LDA on r2SCAN+rVV10 geometries run on free-standing (010) slab of polar orthorhombic (Pca21) Hf₀.₅Zr₀.₅O₂ with 6 cation layers, polar axis c, Hf and Zr in alternate planes, 2×1 cell, bare, doped with 1 Ge for Hf per 53 Å² cell, dopants in the outermost cation layer (remark: the same calculation in r2SCAN+rVV10 missed its lab check) finished: segregation energy of Ge from the film's middle, negative if favorable = -0.681 eV per Ge
r2SCAN on r2SCAN+rVV10 geometries run on unsupported 6-cation-layer ZrO₂ (1̄11) slab cleaved from the monoclinic P21/c phase, with 2 H2O taken up on each face, doped with 1 Ge for Zr per 44 Å² cell, dopants in the outermost cation layer (remark: the same calculation in r2SCAN+rVV10 missed its lab check) finished: segregation energy of Ge from the film's middle, negative if favorable = -0.651 eV per Ge